According to r2SCAN+D3(BJ), cadmium selenide (space group P63/mmc) (initial structure: NiAs type) has a calculated direct band gap of 0.622 eV. Measurements on CdSe (hexagonal, P63mc) find a band gap of 1.74 eV.
At the MS-PBEl level, C24H18NPS (space group P-1) (at 2 GPa) shows a CBM effective mass of 3.49 m_e.
At the PET-MAD-S 1.6 (machine-learned potential) level, Pd3Pb4 (space group R-3m) shows an enthalpy of formation of -0.24 eV/atom.
At the SevenNet-l3i5 (machine-learned potential) level, AlLiK2H6 (space group Fm-3m) shows a volume of 12.0 A^3/atom.